crystal & space group & case & functional & result \\
\hline
Au2CuSn & R3m & -1.5% biaxial strain in the (10-10) plane & SevenNet-0 (machine-learned potential) & lowest optical phonon at the zone centre (negative if imaginary) 55.19 cm⁻¹ \\
In3Ir2 & P-3m1, #164 & - & DFT-HSE06 & lowest optical phonon at the zone centre (negative if imaginary) 95.22 cm⁻¹ \\
Fe3TiZr2 & R-3m, #166 & - & PET-OMat-S (machine-learned potential) & lowest optical phonon at the zone centre (negative if imaginary) 126.8 cm⁻¹ \\
wurtzite-derived Zn2PN3 & - & -1% isotropic strain within the (010) plane & DFT-PBEsol & lowest optical phonon at the zone centre (negative if imaginary) 127.1 cm⁻¹; mean electronic relative permittivity 5.440; long-wavelength refractive index (mean over directions) 2.332 \\